The reaction [C2H3O2]* + TiCl4 → Cl* + [C2H3O2]TiCl3* at a full inhibitor layer of acetic acid (bound by AcOH → C2H3O2* + ½ H2; 5.6 per nm²) on bare (100) face of TiN (1.78 nm² supercell) was studied in r2SCAN+rVV10 (remark: an unconfirmed saddle), where its Bader net atomic charge of the reacting O at the saddle point equals -1.24 e and its Bader net atomic charge of the reacting Cl at the saddle point equals -0.68 e.
The reaction O-H* + Ru(PhEt)(Et-chd) → O-Ru(PhEt)(Et-chd·H)* (Ru(PhEt)(Et-chd) = (1-ethyl-1,4-cyclohexadiene)(ethylbenzene)ruthenium) at a full inhibitor layer of acetic acid (bound by AcOH + OH* → C2H3O2* + H2O; 3.4 per nm²) on amorphous SiO2 with 4.1 OH/nm² (1.45 nm² supercell) was studied in r2SCAN+rVV10 (remark: a spectator ligand has slipped on or left its metal; an unconfirmed saddle; one patch of a glass that a learned potential made; the slab has a lower form), where its Bader net atomic charge of the reacting O at the saddle point equals -1.49 e, its Bader net atomic charge of the reacting H at the saddle point equals 0.35 e, its Bader net atomic charge of the reacting Ru at the saddle point equals 0.86 e and its Bader net atomic charge of the reacting C at the saddle point equals -0.23 e.
Within r2SCAN+rVV10, the reaction O-[C3H9Si]* + HfCl4 → O-HfCl3* + [C3H9Si]Cl at a full inhibitor layer of (dimethylamino)trimethylsilane (bound by SiMe3(NMe2) + H* → SiC3H9* + C2H7N; 2.5 per nm²) on Ru(0001) surface covered by disordered RuO2 with 3.8 OH/nm² (Ru native-oxide model) (1.57 nm² supercell) (remark: one patch of a glass that a learned potential made) is found to have a Bader net atomic charge of the reacting O at the saddle point of -1.25 e, a Bader net atomic charge of the reacting Si at the saddle point of 2.89 e, a Bader net atomic charge of the reacting Hf at the saddle point of 2.53 e and a Bader net atomic charge of the reacting Cl at the saddle point of -0.69 e.
Within r2SCAN+rVV10, the reaction O-H* + MoOCl4 → O-MoOCl3* + HCl on amorphous TiO2 with 4.1 OH per nm² (1.46 nm² cell) (remark: one patch of a glass that a learned potential made) is found to have a Bader net atomic charge of the reacting O at the saddle point of -1.07 e, a Bader net atomic charge of the reacting H at the saddle point of 0.53 e, a Bader net atomic charge of the reacting Mo at the saddle point of 2.52 e and a Bader net atomic charge of the reacting Cl at the saddle point of -0.56 e.